At the ωB97X-D3(BJ) level, the PtCl(CO)₂ + CH₃Cl abstraction channel of the gas-phase PtCl₂(CO)₂ + CH₃ reaction shows a length of the reacting Pt–Cl bond in the first reactant of 2.28 Å, a BO_Mayer(Pt–Cl) of the reacting bond in reactant 1 of 0.81 and a Hirshfeld atomic charge on platinum in reactant 1 of 0.33 e. According to ωB97X-D3(BJ), the gas-phase ligand exchange Pt(acac)2 + AlCl3 → Pt(acac)Cl + Al(acac)Cl2 (acac: acetylacetonate) has a distance between the newly bonded Pt and Cl atoms in the first product of 2.22 Å, a Mayer bond order of the first product's new platinum–chlorine bond of 0.96, a Hirshfeld partial charge on the Pt atom of the first product of 0.23 e, a new Al–O bond length in the second product of 1.80 Å, a Mayer bond index for the Al-O bond formed in the second product of 1.56 and a Hirshfeld partial charge q(Al) in the second product of 0.47 e.